Simulation summary

[PBEsol ΔSCF on r2SCAN+rVV10 geometries] α-cristobalite SiO2(101) with 4.9 single silanols per nm², surface O atom (bonded to Si, and to Fe of the adsorbate; 0.3 Å below the adsorbate-free surface's top heavy atom) beside the adsorbed product of the step O-H* + Fe(iPr-amd)2 → O-Fe(iPr-amd)* + HiPr-amd (iPr-amd = N,N'-diisopropylacetamidinato), coverage 0.61 per nm² (remark: its lab check passed, but had no case like this; the product may have lower forms): O 1s BE (vs. E_vac of the adsorbate-free surface, one-point calibration to experiment) = 535.99 eV, O 1s relative binding energy (substrate line set to zero) = -1.95 eV
[HSE06 ΔSCF on r2SCAN+rVV10 geometries] pristine (0001) facet of α-phase Al2O3, surface O atom (bonded to W of the adsorbate; 4.6 Å above the adsorbate-free surface's top heavy atom) beside reacted WCl6 (split into Cl5OW (with O from the slab, on Al) and Cl (on Al)), coverage 0.73 per nm² (remark: its lab check passed, but had no case like this; other products may be lower; less sure, as electrons probably drifted into a level that the hole pulls down): O 1s BE (vs. E_vac of the adsorbate-free surface, one-point calibration to experiment) = 537.25 eV, O 1s relative binding energy (substrate line set to zero) = 2.02 eV
[PBEsol ΔSCF on r2SCAN+rVV10 geometries] hydroxylated m-HfO2(-111) slab with 2.3 singly coordinated and 2.3 bridge-bonded OH groups per nm² of surface, surface O atom (bonded to H and Hf, and to Zn of the adsorbate; 0.2 Å above the adsorbate-free surface's top heavy atom) beside the adsorbed product of the step O-ZnEt* + H2O → O-Zn(OH)* + C2H6 (earlier: ZnEt2 binds at O-H and loses Et as C2H6), coverage 0.76 per nm² (remark: its lab check passed, but had no case like this; the product may have lower forms): O 1s BE (vs. E_vac of the adsorbate-free surface, one-point calibration to experiment) = 537.43 eV, O 1s relative binding energy (substrate line set to zero) = 2.08 eV
[PBEsol ΔSCF on r2SCAN+rVV10 geometries] Si(100)-(2×1):H with H–Si–Si–H dimers, O atom (in NO; bonded to N) of reacted NO (inserted into a surface Si-Si bond), coverage 0.85 per nm² (remark: its lab check passed, but had no case like this; other products may be lower; less sure, as electrons probably drifted into a level that the hole pulls down; about the mean of a spin-split line): O 1s BE (vs. E_vac of the adsorbate-free surface, one-point calibration to experiment) = 534.83 eV
[r2SCAN ΔSCF on r2SCAN+rVV10 geometries] ZrO2(001) (monoclinic, hydroxylated, bridging OH at 7.5 nm⁻²), surface O atom (bonded to H and 2 Zr, and to Al of the adsorbate; level with the adsorbate-free surface's top heavy atom) beside the adsorbed product of the step O-H* + AlMe2(OiPr) → O-AlMe(OiPr)* + CH4, coverage 0.93 per nm² (remark: its lab check passed, but had no case like this; the product may have lower forms): O 1s BE (vs. E_vac of the adsorbate-free surface, one-point calibration to experiment) = 536.89 eV, O 1s relative binding energy (substrate line set to zero) = 1.87 eV, O 1s BE shift from the substrate line (initial-state part only) = 0.65 eV, O 1s core-level shift from the substrate line (final-state part only) = 1.22 eV
[r2SCAN ΔSCF on r2SCAN+rVV10 geometries] bare cubic TaN(100), distorted, O atom (bonded to C and Si) of intact adsorbed Si(OEt)4, coverage 0.65 per nm² (remark: its lab check passed, but had no case like this; the thin slab distorts; the surface is metastable, as it has a lower form; the slab is probably too thin, so it may be 0.4 eV off; the hole is probably overscreened in this small cell): O 1s binding energy (referenced to the Fermi level, calibrated to one measured line) = 533.51 eV
[HSE06 ΔSCF on r2SCAN+rVV10 geometries] hydroxylated wurtzite ZnO(0001), with 5.6 bridging OH per nm², surface O atom (bonded to Zn, and to C of the adsorbate; accepting an H bond from O; 0.6 Å above the adsorbate-free surface's top heavy atom) beside intact adsorbed CO2, coverage 0.92 per nm² (remark: the slab has an unscreened polarization field; the slab's own field lowers the top's lines by roughly 0.2 eV against the substrate's; a bond of the surface opens): O 1s BE (vs. E_vac of the adsorbate-free surface, one-point calibration to experiment) = 534.58 eV, O 1s relative binding energy (substrate line set to zero) = 1.46 eV
[PBEsol ΔSCF on r2SCAN+rVV10 geometries] bare Mo(110) surface, O atom (bonded to H and C, and to Mo of the surface) of intact adsorbed 2,2,6,6-tetramethyl-3,5-heptanedione (enol), coverage 0.65 per nm² (remark: its lab check passed, but had no case like this): O 1s binding energy (referenced to the Fermi level, calibrated to one measured line) = 533.62 eV
[HSE06 ΔSCF on r2SCAN+rVV10 geometries] surface-hydroxylated anatase TiO2(001) (4.7 OH_t/nm²), surface O atom (bonded to Ti, and to Al of the adsorbate; 0.2 Å below the adsorbate-free surface's top heavy atom) beside the adsorbed product of the step O-H* + AlCl3 → O-AlCl2* + HCl, coverage 0.78 per nm² (remark: its lab check passed, but had no case like this; the real surface's full reconstruction is left out; the product may have lower forms): O 1s BE (vs. E_vac of the adsorbate-free surface, one-point calibration to experiment) = 535.69 eV, O 1s relative binding energy (substrate line set to zero) = -0.07 eV
[HSE06 ΔSCF on r2SCAN+rVV10 geometries] AlN(10-10) (clean surface), O atom (in C12H10Co2O6; bonded to C; 4.1 Å above the adsorbate-free surface's top heavy atom) of reacted dicobalt hexacarbonyl tert-butylacetylene (rearranged), coverage 0.59 per nm² (remark: its lab check passed, but had no case like this; other products may be lower; less sure, as electrons probably drifted into a level that the hole pulls down): O 1s BE (vs. E_vac of the adsorbate-free surface, one-point calibration to experiment) = 539.20 eV
[r2SCAN ΔSCF on r2SCAN+rVV10 geometries] In0.5Ga0.5As(110) (clean surface), O atom (in OH; bonded to H, and to As of the surface; donating an H bond to O) of reacted H2O2 (split into OH (on As) and OH (on Ga)), coverage 0.69 per nm² (remark: its lab check passed, but had no case like this; the alloy is an ordered stand-in; other products may be lower): O 1s BE (vs. E_vac of the adsorbate-free surface, one-point calibration to experiment) = 535.63 eV
[PBEsol ΔSCF on r2SCAN+rVV10 geometries] amorphous InGaZnO4 with a surface OH density of 6.9 nm⁻², O atom (in C6H15O3Ti; bonded to C and Ti) of the adsorbed product of the step O-Ti(OiPr)3* + H2O → O-Ti(OH)(OiPr)2* + iPrOH (earlier: Ti(OiPr)4 binds at O-H and loses OiPr as iPrOH), coverage 0.86 per nm² (remark: its lab check passed, but had no case like this; one small patch, and a learned potential made the glass; the surface is metastable, as it has a lower form; the product may have lower forms): O 1s BE (vs. E_vac of the adsorbate-free surface, one-point calibration to experiment) = 535.98 eV, O 1s relative binding energy (substrate line set to zero) = 1.33 eV
[r2SCAN ΔSCF on r2SCAN+rVV10 geometries] (0001) face of beta-Si3N4 bearing 6.0 OH and 6.0 NH species per square nanometre, surface O atom (bonded to H and Si, and to Mg of the adsorbate; donating an H bond to N; level with the adsorbate-free surface's top heavy atom) beside intact adsorbed MgCp2, coverage 0.67 per nm² (remark: its lab check passed, but had no case like this; the surface is metastable, as it has a lower form): O 1s BE (vs. E_vac of the adsorbate-free surface, one-point calibration to experiment) = 538.04 eV
[r2SCAN ΔSCF on r2SCAN+rVV10 geometries] Ge(100)-2×1 surface saturated with H–Ge–Ge–OH dimers, all oriented the same way within a row, surface O atom (bonded to H and Ge, and to Hf of the adsorbate; level with the adsorbate-free surface's top heavy atom; one of 2 alike) beside intact adsorbed HfCl4, coverage 0.78 per nm² (remark: its lab check passed, but had no case like this; at best metastable, as a reacted form is lower): O 1s BE (vs. E_vac of the adsorbate-free surface, one-point calibration to experiment) = 536.81 eV
[r2SCAN ΔSCF on r2SCAN+rVV10 geometries] bare (010) face of beta-Ga2O3, surface O atom (bonded to 2 Ga, and to Al of the adsorbate; level with the adsorbate-free surface's top heavy atom) beside reacted AlMe3 (split into C2H6Al (on Ga and O) and CH3 (on Ga)), coverage 0.73 per nm² (remark: its lab check passed, but had no case like this; the surface is metastable, as it has a lower form; other products may be lower): O 1s BE (vs. E_vac of the adsorbate-free surface, one-point calibration to experiment) = 536.83 eV, O 1s relative binding energy (substrate line set to zero) = 0.49 eV, O 1s BE shift from the substrate line (initial-state part only) = 0.30 eV, O 1s core-level shift from the substrate line (final-state part only) = 0.19 eV
[r2SCAN ΔSCF on r2SCAN+rVV10 geometries] bare Co(0001), O atom (in CO; bonded to C) of reacted COS (split into CO (on Co) and S (on Co)), coverage 1.19 per nm² (remark: its lab check passed, but had no case like this; other products may be lower): O 1s binding energy (referenced to the Fermi level, calibrated to one measured line) = 530.76 eV
[LAK ΔSCF on r2SCAN geometries] stack of ZrO2 (monoclinic, (010) orientation) between TiN(001) electrodes with its oxygen content raised by 5.5 atoms/nm², O atom (bonded to 1 Mg at 1.99 Å and 2 Zr at 2.00 to 2.05 Å; bonded to the added Mg; 4.2 Å into the monoclinic ZrO2(010) from the electrode's outer plane) at Mg on Zr's site (3.2 Å into the monoclinic ZrO2(010) from the electrode's outer plane) in a stack (remark: atoms' shifts narrowly missed their lab check; one small model of the interface; includes a wider rearrangement of the stack; the oxide's binding energies are probably too high): O 1s BE (vs. EF, calibrated to one measured line) = 529.85 eV
[RPBE ΔSCF on r2SCAN+rVV10 geometries] bare Cu(111) surface, O atom (bonded to C and Ge) of intact adsorbed Ge(OMe)4, coverage 1.14 per nm² (remark: its lab check passed, but had no case like this; at best metastable, as a reacted form is lower; the hole is probably overscreened in this small cell): O 1s binding energy (referenced to the Fermi level, calibrated to one measured line) = 531.07 eV